Computed values

Within r2SCAN+U, monoclinic AgCo(SeO3)2 in P21/c is found to have a bulk modulus of 78 GPa.

CaIrGe2 in Cmcm was studied in DFT-r2SCAN, where its bulk modulus equals 76 GPa.

Within r2SCAN+U, monoclinic Sn2MoO6 in Cc is found to have a bulk modulus of 218 GPa.

tetragonal MnV2O4F2 in P42/mnm was studied in r2SCAN+U, where its bulk modulus equals 172 GPa.

hexagonal Mn6GaGe in P-6m2 was studied in DFT-r2SCAN, where its bulk modulus equals 68 GPa.

Within DFT-PBEsol, TcCo2Zn in I4/mmm is found to have a bulk modulus of 245 GPa.

Within DFT-PBEsol, TiVAs2 in P21/m is found to have a bulk modulus of 131 GPa.

tetragonal La2NiAl7 in I41md was studied in DFT-r2SCAN, where its bulk modulus equals 81 GPa.

tetragonal aluminium tantalate (AlTaO4) in I41md was studied in DFT-r2SCAN, where its bulk modulus equals 238 GPa.

Within DFT-r2SCAN, tetragonal MnCrTa2N2 in P4mm is found to have a bulk modulus of 224 GPa.

orthorhombic molybdenum sesquioxide (Mo2O3) in Fddd was studied in r2SCAN+U, where its bulk modulus equals 129 GPa.

Within DFT-r2SCAN, Pd13As2 in P-1 is found to have a bulk modulus of 158 GPa.

Within DFT-r2SCAN, hexagonal PrCo3Cu2 in P6/mmm is found to have a bulk modulus of 118 GPa.

Within r2SCAN+rVV10, orthorhombic AgCu2AsS4 in Pmn21 is found to have a bulk modulus of 77 GPa.

orthorhombic KCu2O2 in Cmcm was studied in r2SCAN+U, where its bulk modulus equals 65 GPa.

trigonal Ti3NbMn6Al2 in P3m1 was studied in DFT-r2SCAN, where its bulk modulus equals 81 GPa.